Calculated properties

rhombohedral Mo₂Si₃C₅ [R3m], -1% strain applied along the [0001] axis | vdW-DF3-opt1 | density of states within about 0.2 eV of the Fermi level 0.340 states/eV per atom | energy relative to the unstrained cell 1.540 meV/atom | uniaxial stress, positive in tension -4.178 GPa
trigonal HfTiSSe₃ [P3m1], at 0.5 gigapascals | r2SCAN+rVV10 | density of states within about 0.2 eV of the Fermi level 0.101 states/eV per atom
rhombohedral Ga₂S₂Te [R3m], using the Sb₂S₂Te cell parameters | r2SCAN+rVV10 | density of states within about 0.2 eV of the Fermi level 0.213 states/eV per atom
trigonal Al₂Zn₂MgCa [P-3m1] | hybrid DFT (HSE06) | density of states within about 0.2 eV of the Fermi level 0.296 states/eV per atom
rhombohedral molybdenum triboride (MoB₃) [R-3m], +2.4% equibiaxial strain in (0001), other strain components zero | LDA (VWN) | density of states within about 0.2 eV of the Fermi level 0.124 states/eV per atom
B19 IrW [Pmma], (010) biaxial strain, ε = -1.5% | DFT (LDA) | density of states within about 0.2 eV of the Fermi level 0.600 states/eV per atom | mean Fermi velocity 5.926 10⁵ m/s
PtAl4 [R-3m], on the lattice of NiAl4 | HISS | density of states within about 0.2 eV of the Fermi level 0.254 states/eV per atom
hexagonal PdTiGe [P-62m] | hybrid DFT (HSE06) | density of states within about 0.2 eV of the Fermi level 0.234 states/eV per atom
tetragonal PtLaAs [I4₁md], (110) biaxial strain, ε = +1.5% | OFR2 | density of states within about 0.2 eV of the Fermi level 0.459 states/eV per atom | energy relative to the unstrained cell 5.452 meV/atom | mean in-plane stress, positive in tension 2.606 GPa
HfTiIn [P4/nmm], on the lattice of HfZrIn | DFT (r2SCAN) | density of states within about 0.2 eV of the Fermi level 0.957 states/eV per atom
trigonal PbSn₂Si [P3m1], using the Sn₂GeSi cell parameters | HSE03 | density of states within about 0.2 eV of the Fermi level 0.135 states/eV per atom
cubic Ru₄NiCo₃ [Im-3m] | mBEEF | density of states within about 0.2 eV of the Fermi level 1.027 states/eV per atom | spin polarisation near the Fermi level 24.67 % | largest spin moment on one atom 1.941 μB
K2NiF4-type VSr₂O₄, (100) biaxial strain, ε = +0.8% | DFT (r2SCAN) | density of states within about 0.2 eV of the Fermi level 0.278 states/eV per atom | spin polarisation near the Fermi level 97.59 % | largest spin moment on one atom 0.858 μB | energy relative to the unstrained cell 1.450 meV/atom | mean in-plane stress, positive in tension 2.187 GPa
Ti4InAlC2 [P-6m2] | SCAN | density of states within about 0.2 eV of the Fermi level 0.297 states/eV per atom
tetragonal SnCuSc₂ [P4/mmm] | DFT (r2SCAN) | density of states within about 0.2 eV of the Fermi level 0.704 states/eV per atom | mean Fermi velocity 3.164 10⁵ m/s | Drude plasma energy (mean over directions) 3.487 eV | Drude plasma energy (in the basal plane) 3.939 eV | Drude plasma energy (along c) 2.336 eV | resistivity times mean free path, ρλ (mean over directions) 15.95 10⁻¹⁶ Ω m²
tetragonal Mn₂DyGeSi [I4mm], using the LaMn₂GeSi cell parameters | DFT-PBEsol | density of states within about 0.2 eV of the Fermi level 1.873 states/eV per atom | spin polarisation near the Fermi level -76.88 % | largest spin moment on one atom 4.679 μB
tetragonal IrHf₂ [P4/mmm] | DFT-PBEsol | density of states within about 0.2 eV of the Fermi level 0.844 states/eV per atom | shear modulus (Hill average) 65.11 GPa | Young's modulus (Hill average) 172.7 GPa | elastic constant C11 243.7 GPa | elastic constant C12 156.7 GPa | elastic constant C13 123.3 GPa
hexagonal PtSrP [P6₃/mmc] | TPSS | density of states within about 0.2 eV of the Fermi level 0.531 states/eV per atom
rhombohedral MnTi₃Mo₂ [R-3m] | hybrid DFT (HSE06) (remark: doubtful: the k-mesh, or the interpolation on it, may be too coarse) | density of states within about 0.2 eV of the Fermi level 0.606 states/eV per atom
hexagonal vanadium diboride, +3% strain applied along the [0001] axis | DFT (r2SCAN) | density of states within about 0.2 eV of the Fermi level 0.420 states/eV per atom | mean Fermi velocity 4.791 10⁵ m/s | energy relative to the unstrained cell 9.891 meV/atom | uniaxial stress, positive in tension 13.46 GPa
tetragonal Pd₄Li₄Ge [I4/mmm] | hybrid DFT (HSE06) | density of states within about 0.2 eV of the Fermi level 0.359 states/eV per atom
orthorhombic Au₄ScHfMg₂Sr₂ [C222] | DFT (LDA) | density of states within about 0.2 eV of the Fermi level 0.968 states/eV per atom
Ti3WAl2 [P-3m1] | MS-PBEl | density of states within about 0.2 eV of the Fermi level 0.379 states/eV per atom
tetragonal Ni₂LaP₂ [I4/mmm] | DFT-PBEsol | density of states within about 0.2 eV of the Fermi level 0.373 states/eV per atom